Relaxed structures from a DFT study of Ge on Si's site at the Si core of the 90° Shockley partial in SiC (F-43m)

They can include metastable forms and reference structures, such as a clean host or a free molecule. Learned potentials proposed many of the starting structures, and made any amorphous part.

The defect in the dipole's cell (C288GeSi287, charge +2), relaxed in r2SCAN:
576
Lattice="15.0888 -15.1411 0.0158 16.9147 15.1411 -0.0209 0 0 12.3218" pbc="T T T"
C 8.443 -7.885 0.015
C 13.824 -7.882 0.006
Si 15.608 -7.253 0.006
Si 20.908 -7.248 0.005
C 15.644 -5.363 0.007
C 20.929 -5.38 0.008
Si 22.701 -4.781 0.025
Si 6.599 -4.718 0.01
Si 17.433 -4.734 0.005
C 22.754 -2.899 0.025
C 27.849 -2.914 0.006
C 6.525 -2.821 0.005
C 12.186 -2.82 0.001
C 17.536 -2.845 0.003
Si 2.887 -2.206 0.004
Si 14.032 -2.199 0.003
C 2.666 -0.31 0.004
C 14.281 -0.312 0.003
C 16.275 2.212 0
C 27.272 2.158 0.002
C 11.075 2.359 0.003
Si 18.082 2.842 -0.005
Si 12.836 2.91 0.008
C 18.153 4.733 0.001
C 23.55 4.679 0.027
C 12.87 4.771 0.009
Si 25.352 5.325 0.003
Si 9.35 5.407 0
Si 14.636 5.384 0.006
Si 19.951 5.351 0.004
C 9.343 7.252 0.003
C 14.639 7.259 0.007
C 19.967 7.25 0.001
Si 11.109 7.862 0.023
Si 16.405 7.89 0
Si 21.755 7.877 0.005
C 11.084 9.72 0.049
C 16.368 9.778 -0.006
C 21.731 9.783 -0.006
Si 12.83 10.36 0.005
Si 18.131 10.408 -0.009
Si 6.052 0.376 0.052
Si 10.922 0.52 0.128
Si 23.545 2.753 0.064
Si 24.524 -2.321 0.17
C 25.058 -0.498 0.605
C 26.593 -0.492 1.314
Si 8.806 0.52 1.255
C 13.058 -12.935 1.541
Si 14.816 -12.294 1.545
C 14.742 -10.406 1.545
C 20.034 -10.364 1.533
Si 11.132 -9.806 1.55
Si 16.506 -9.768 1.546
C 11.131 -7.887 1.546
C 16.493 -7.884 1.545
C 21.777 -7.873 1.544
Si 12.93 -7.255 1.547
Si 18.263 -7.249 1.545
C 12.964 -5.35 1.548
C 18.293 -5.37 1.545
C 7.55 -5.305 1.546
Si 20.068 -4.751 1.548
Si 9.369 -4.679 1.517
Si 14.772 -4.73 1.547
C 20.149 -2.868 1.542
C 14.874 -2.835 1.549
C 9.412 -2.746 1.467
Si 11.334 -2.158 1.53
Si 16.696 -2.205 1.541
C 22.171 -0.382 1.49
C 16.929 -0.318 1.528
Si 18.76 0.311 1.499
Si 30.179 0.313 1.501
C 3.264 2.229 1.529
C 13.647 2.223 1.545
C 18.959 2.198 1.529
C 8.456 2.329 1.491
Si 26.27 2.725 1.55
Si 20.796 2.802 1.533
Si 4.979 2.915 1.526
Si 15.43 2.853 1.544
Si 10.212 2.964 1.542
C 15.496 4.738 1.544
C 20.847 4.707 1.542
C 26.246 4.664 1.537
C 10.223 4.804 1.546
Si 6.695 5.42 1.522
Si 17.278 5.368 1.542
C 22.668 7.248 1.548
C 17.292 7.259 1.541
Si 13.752 7.878 1.549
Si 19.072 7.887 1.539
C 13.717 9.753 1.548
C 19.042 9.785 1.534
Si 15.465 10.397 1.535
Si 20.82 10.42 1.534
C 15.376 12.283 1.52
Si 17.114 12.928 1.517
C 16.905 14.822 1.501
Si 23.548 -7.283 1.556
Si 7.545 -7.242 1.558
C 23.544 -5.44 1.562
Si 25.294 -4.832 1.627
C 3.826 -2.82 1.551
Si 21.925 -2.271 1.555
Si 26.967 -2.327 1.553
Si 5.604 -2.157 1.566
C 5.319 -0.264 1.609
C 11.735 -0.294 1.588
Si 3.477 0.346 1.564
Si 13.497 0.335 1.558
Si 22.655 5.322 1.566
Si 11.997 5.391 1.55
C 11.992 7.249 1.559
C 25.265 -2.991 1.716
C 24.385 2.106 1.655
Si 23.92 0.232 1.869
C 9.113 -0.282 2.93
Si 8.6 -2.116 3.035
C 29.286 -0.335 3.003
Si 21.34 0.268 3.019
Si 27.403 0.265 2.959
Si 7.577 2.964 3.034
C 15.717 -12.926 3.083
Si 17.46 -12.281 3.088
C 12.053 -10.422 3.086
C 17.397 -10.401 3.085
Si 13.834 -9.782 3.085
Si 19.147 -9.753 3.083
C 8.443 -7.889 3.095
C 13.824 -7.886 3.086
C 19.133 -7.886 3.085
Si 15.608 -7.255 3.085
Si 20.895 -7.265 3.086
Si 10.237 -7.239 3.085
C 15.645 -5.365 3.086
C 20.904 -5.412 3.088
C 10.257 -5.308 3.076
Si 22.67 -4.841 3.095
Si 12.081 -4.707 3.089
Si 17.432 -4.735 3.085
Si 6.652 -4.65 3.091
C 22.676 -3.017 3.091
C 27.851 -2.901 3.1
C 12.16 -2.803 3.099
C 17.532 -2.848 3.083
C 6.648 -2.67 3.087
Si 2.862 -2.205 3.082
Si 14.023 -2.192 3.093
Si 19.325 -2.223 3.079
C 2.618 -0.311 3.074
C 14.283 -0.307 3.112
C 19.542 -0.336 3.058
Si 0.818 0.324 3.062
Si 16.101 0.325 3.086
Si 10.878 0.354 3.11
C 11.02 2.241 3.069
C 16.284 2.212 3.08
C 21.658 2.155 3.096
C 27.247 2.163 3.061
C 5.827 2.352 3.067
Si 18.088 2.84 3.075
Si 29.034 2.819 3.056
Si 12.798 2.862 3.083
C 12.849 4.739 3.087
C 18.159 4.734 3.079
C 23.547 4.678 3.127
C 7.581 4.81 3.051
Si 25.353 5.322 3.085
Si 9.346 5.411 3.081
Si 14.623 5.367 3.084
Si 19.958 5.354 3.082
C 14.63 7.246 3.086
C 9.34 7.259 3.086
C 19.978 7.262 3.079
Si 11.11 7.854 3.105
Si 16.398 7.882 3.081
Si 21.772 7.897 3.083
C 11.093 9.703 3.131
C 16.361 9.77 3.075
C 21.764 9.825 3.073
Si 12.829 10.361 3.094
Si 18.123 10.402 3.071
C 18.026 12.293 3.059
Si 14.467 12.917 3.052
Si 6.011 0.502 3.204
Si 23.534 2.754 3.185
Si 24.357 -2.345 3.268
C 23.844 -0.513 3.732
Si 8.104 0.517 4.256
C 22.304 -0.502 4.405
C 26.737 -0.38 4.544
C 13.041 -12.938 4.619
Si 14.806 -12.298 4.622
C 14.736 -10.409 4.627
C 20.031 -10.362 4.631
Si 11.15 -9.784 4.628
Si 16.502 -9.771 4.625
C 11.141 -7.875 4.624
C 16.49 -7.887 4.627
C 21.779 -7.875 4.626
Si 18.259 -7.253 4.625
Si 23.548 -7.275 4.641
Si 7.544 -7.242 4.635
Si 12.935 -7.25 4.625
C 12.97 -5.351 4.624
C 18.288 -5.376 4.627
C 23.545 -5.425 4.647
C 7.55 -5.306 4.63
Si 20.061 -4.764 4.626
Si 9.364 -4.673 4.626
Si 14.775 -4.73 4.626
C 20.135 -2.892 4.623
C 3.806 -2.836 4.616
C 14.88 -2.84 4.628
C 9.4 -2.737 4.628
Si 21.907 -2.327 4.613
Si 26.961 -2.271 4.63
Si 5.57 -2.155 4.616
Si 16.697 -2.205 4.624
C 16.928 -0.319 4.624
Si 3.41 0.335 4.625
Si 18.739 0.315 4.605
Si 30.15 0.309 4.564
C 3.255 2.228 4.615
C 13.636 2.223 4.626
C 18.947 2.204 4.619
C 8.441 2.323 4.558
Si 15.427 2.849 4.62
Si 20.776 2.817 4.621
Si 26.341 2.804 4.635
Si 4.973 2.916 4.612
Si 10.198 2.911 4.603
C 15.493 4.735 4.623
C 20.84 4.717 4.627
C 26.282 4.709 4.62
C 10.217 4.771 4.614
Si 22.648 5.334 4.648
Si 6.698 5.412 4.599
Si 11.988 5.377 4.629
Si 17.277 5.364 4.62
C 11.988 7.239 4.64
C 17.29 7.254 4.62
C 22.665 7.254 4.628
Si 13.75 7.87 4.628
Si 19.07 7.881 4.618
C 13.717 9.743 4.627
C 19.037 9.777 4.611
Si 15.462 10.395 4.614
Si 20.813 10.412 4.609
C 15.37 12.285 4.599
Si 17.107 12.928 4.595
C 16.887 14.822 4.574
Si 25.302 -4.822 4.685
C 25.28 -2.972 4.74
Si 11.295 -2.158 4.656
C 5.154 -0.287 4.656
C 11.577 -0.271 4.704
Si 13.439 0.343 4.653
C 24.56 2.141 4.74
Si 24.99 0.259 4.952
C 7.806 -0.285 5.96
Si 21.513 0.259 6.049
Si 8.315 -2.147 6.095
C 19.63 -0.339 6.104
C 29.365 -0.339 6.122
Si 27.568 0.263 6.079
Si 6.037 0.363 6.132
C 21.69 2.156 6.138
C 5.878 2.253 6.134
Si 7.588 2.948 6.099
C 7.58 4.795 6.132
Si 9.347 5.398 6.149
Si 18.125 10.403 6.15
C 18.029 12.295 6.14
Si 14.471 12.907 6.14
C 15.711 -12.927 6.165
Si 17.454 -12.279 6.161
C 12.056 -10.415 6.17
C 17.397 -10.397 6.167
Si 13.836 -9.778 6.169
Si 19.147 -9.741 6.162
C 8.444 -7.886 6.175
C 13.824 -7.882 6.168
C 19.14 -7.872 6.168
Si 15.608 -7.253 6.168
Si 20.908 -7.25 6.166
Si 10.241 -7.246 6.165
C 15.644 -5.363 6.168
C 20.928 -5.381 6.171
C 10.27 -5.329 6.154
Si 22.701 -4.782 6.185
Si 6.599 -4.711 6.165
Si 12.089 -4.719 6.166
Si 17.432 -4.734 6.167
C 22.754 -2.899 6.186
C 27.847 -2.915 6.167
C 6.523 -2.812 6.156
C 12.186 -2.823 6.169
C 17.536 -2.845 6.164
Si 2.868 -2.209 6.16
Si 14.03 -2.2 6.169
Si 19.337 -2.221 6.155
C 2.606 -0.316 6.168
C 14.278 -0.314 6.175
Si 0.797 0.323 6.151
Si 16.089 0.324 6.159
C 16.274 2.211 6.163
C 27.271 2.157 6.164
C 11.07 2.346 6.158
Si 18.081 2.842 6.157
Si 23.545 2.753 6.225
Si 29.044 2.829 6.152
Si 12.828 2.903 6.163
C 18.153 4.732 6.162
C 23.55 4.679 6.188
C 12.866 4.766 6.169
Si 25.352 5.325 6.163
Si 14.632 5.38 6.165
Si 19.951 5.35 6.165
C 9.341 7.246 6.161
C 19.966 7.25 6.162
C 14.636 7.256 6.167
Si 11.107 7.858 6.182
Si 16.401 7.886 6.16
Si 21.755 7.878 6.165
C 11.083 9.718 6.209
C 16.363 9.773 6.155
C 21.73 9.783 6.153
Si 12.829 10.358 6.166
Si 24.524 -2.321 6.331
Si 10.906 0.504 6.292
C 25.059 -0.499 6.766
Si 8.789 0.53 7.296
C 26.593 -0.493 7.475
C 9.395 -2.728 7.621
C 8.456 2.33 7.625
Si 4.988 2.907 7.65
C 13.057 -12.935 7.705
Si 14.814 -12.293 7.706
C 14.741 -10.406 7.708
C 20.039 -10.376 7.697
Si 11.131 -9.806 7.711
Si 16.505 -9.768 7.706
C 11.13 -7.887 7.708
C 16.493 -7.884 7.707
C 21.779 -7.884 7.705
Si 12.93 -7.255 7.709
Si 23.548 -7.287 7.713
Si 7.545 -7.244 7.716
Si 18.262 -7.249 7.707
C 12.964 -5.352 7.711
C 18.293 -5.37 7.707
C 23.543 -5.443 7.722
C 7.549 -5.307 7.702
Si 20.068 -4.752 7.709
Si 9.364 -4.672 7.671
Si 14.772 -4.731 7.709
C 20.149 -2.869 7.703
C 3.82 -2.825 7.707
C 14.875 -2.837 7.712
Si 21.925 -2.271 7.715
Si 26.966 -2.328 7.715
Si 5.599 -2.189 7.707
Si 11.326 -2.164 7.694
Si 16.696 -2.205 7.703
C 22.171 -0.382 7.65
C 5.311 -0.292 7.71
C 16.931 -0.319 7.69
Si 3.429 0.348 7.688
Si 13.489 0.335 7.728
Si 18.761 0.31 7.661
Si 30.173 0.312 7.669
C 3.268 2.229 7.687
C 13.64 2.221 7.707
C 18.959 2.198 7.691
Si 26.27 2.725 7.711
Si 20.796 2.802 7.694
Si 15.427 2.852 7.704
Si 10.208 2.965 7.681
C 15.494 4.737 7.705
C 20.846 4.707 7.703
C 26.245 4.664 7.698
C 10.221 4.804 7.703
Si 22.654 5.322 7.727
Si 6.702 5.407 7.672
Si 11.995 5.391 7.707
Si 17.276 5.367 7.702
C 11.99 7.248 7.719
C 22.667 7.247 7.708
C 17.29 7.257 7.701
Si 13.751 7.877 7.709
Si 19.07 7.884 7.699
C 13.716 9.752 7.709
C 19.039 9.782 7.693
Si 15.464 10.395 7.696
Si 20.816 10.413 7.69
C 15.374 12.281 7.682
Si 17.11 12.927 7.679
C 16.895 14.821 7.674
Si 25.293 -4.834 7.787
C 11.713 -0.298 7.758
C 24.385 2.106 7.816
C 25.264 -2.993 7.876
Si 23.92 0.232 8.029
C 8.945 -0.279 9.053
Si 27.402 0.265 9.122
C 15.724 -12.926 9.245
Si 17.464 -12.276 9.245
C 12.053 -10.422 9.248
C 17.4 -10.401 9.246
Si 13.834 -9.782 9.247
Si 19.151 -9.758 9.243
C 13.824 -7.887 9.247
C 19.136 -7.891 9.246
Si 15.608 -7.256 9.247
Si 20.897 -7.27 9.245
Si 10.235 -7.237 9.245
C 15.645 -5.366 9.247
C 20.905 -5.416 9.249
C 10.253 -5.301 9.235
Si 6.647 -4.671 9.246
Si 17.432 -4.735 9.246
C 17.534 -2.849 9.244
C 6.636 -2.701 9.236
Si 2.871 -2.21 9.242
Si 19.326 -2.223 9.24
Si 8.551 -2.144 9.187
C 2.644 -0.309 9.239
C 19.544 -0.336 9.219
C 29.283 -0.336 9.169
Si 0.819 0.326 9.226
Si 16.104 0.325 9.247
Si 21.341 0.268 9.18
Si 10.865 0.382 9.249
Si 5.82 0.503 9.238
C 16.282 2.211 9.241
C 27.247 2.163 9.223
C 5.86 2.308 9.22
C 11.004 2.254 9.229
Si 18.088 2.84 9.235
Si 29.033 2.819 9.218
Si 7.61 2.95 9.168
Si 12.799 2.867 9.241
C 12.846 4.742 9.248
C 18.158 4.733 9.24
C 7.583 4.792 9.214
Si 25.353 5.322 9.246
Si 9.349 5.412 9.237
Si 14.624 5.368 9.245
Si 19.957 5.353 9.243
C 14.631 7.247 9.247
C 9.338 7.257 9.246
C 19.976 7.26 9.239
Si 16.399 7.883 9.241
Si 21.769 7.892 9.243
C 16.363 9.771 9.236
C 21.759 9.818 9.232
Si 18.125 10.403 9.231
C 18.033 12.296 9.221
Si 14.467 12.917 9.214
C 8.442 -7.888 9.255
Si 22.671 -4.842 9.255
Si 12.08 -4.709 9.25
C 22.676 -3.018 9.251
C 27.851 -2.901 9.262
C 12.157 -2.805 9.26
Si 14.023 -2.194 9.254
C 14.284 -0.308 9.273
C 21.658 2.155 9.257
Si 23.534 2.754 9.346
C 23.547 4.678 9.288
Si 11.111 7.854 9.265
C 11.092 9.703 9.291
Si 12.829 10.361 9.255
Si 24.357 -2.346 9.429
C 23.844 -0.513 9.893
C 22.304 -0.502 10.566
C 26.736 -0.38 10.706
Si 30.153 0.311 10.727
Ge 8.376 0.519 10.672
C 16.899 14.824 10.738
C 13.044 -12.938 10.779
Si 14.809 -12.297 10.784
C 14.738 -10.409 10.787
C 20.043 -10.373 10.787
Si 11.15 -9.784 10.789
Si 16.503 -9.771 10.787
C 11.14 -7.874 10.784
C 16.49 -7.887 10.787
C 21.781 -7.878 10.786
Si 18.26 -7.254 10.785
Si 23.55 -7.275 10.803
Si 7.543 -7.246 10.796
Si 12.935 -7.25 10.786
C 12.97 -5.351 10.784
C 18.288 -5.377 10.787
C 23.546 -5.425 10.808
C 7.547 -5.31 10.791
Si 20.061 -4.765 10.786
Si 25.303 -4.821 10.846
Si 9.359 -4.675 10.787
Si 14.775 -4.731 10.787
C 20.135 -2.893 10.784
C 3.825 -2.825 10.778
C 14.881 -2.841 10.787
C 9.384 -2.725 10.788
Si 21.907 -2.328 10.773
Si 26.961 -2.27 10.792
Si 5.604 -2.192 10.774
Si 11.288 -2.162 10.812
Si 16.698 -2.205 10.784
C 5.31 -0.286 10.788
C 11.549 -0.265 10.843
C 16.932 -0.319 10.783
Si 13.442 0.348 10.806
Si 18.741 0.314 10.765
Si 3.433 0.358 10.779
C 3.274 2.234 10.771
C 13.632 2.227 10.785
C 18.947 2.203 10.779
C 8.45 2.392 10.754
Si 20.776 2.817 10.782
Si 26.341 2.805 10.796
Si 4.995 2.911 10.796
Si 15.428 2.851 10.78
Si 10.232 2.953 10.776
C 15.494 4.737 10.784
C 20.839 4.717 10.787
C 26.281 4.709 10.781
C 10.223 4.795 10.778
Si 22.648 5.333 10.809
Si 6.705 5.41 10.764
Si 11.997 5.389 10.792
Si 17.278 5.366 10.781
C 11.991 7.246 10.802
C 17.291 7.257 10.781
C 22.664 7.253 10.789
Si 13.754 7.875 10.789
Si 19.072 7.883 10.779
C 13.72 9.746 10.788
C 19.042 9.782 10.771
Si 15.466 10.398 10.775
Si 20.819 10.412 10.772
C 15.375 12.288 10.76
Si 17.114 12.93 10.758
C 25.279 -2.972 10.901
C 24.559 2.141 10.901
Si 24.989 0.259 11.114
Si 21.513 0.259 12.21
Si 27.569 0.264 12.239
C 15.72 -12.926 12.322
Si 17.461 -12.279 12.332
C 12.057 -10.415 12.33
C 17.401 -10.398 12.325
Si 13.836 -9.777 12.329
Si 19.15 -9.741 12.325
C 19.141 -7.872 12.324
Si 10.241 -7.247 12.325
C 10.269 -5.329 12.314
Si 12.089 -4.718 12.324
Si 8.321 -2.184 12.298
Si 19.337 -2.221 12.316
C 7.79 -0.329 12.29
C 19.631 -0.339 12.265
C 29.366 -0.339 12.281
Si 0.822 0.327 12.307
Si 16.092 0.325 12.314
C 21.69 2.156 12.299
C 5.886 2.258 12.316
Si 29.045 2.83 12.312
Si 7.588 2.973 12.31
C 7.581 4.809 12.306
C 18.042 12.302 12.301
Si 14.473 12.909 12.301
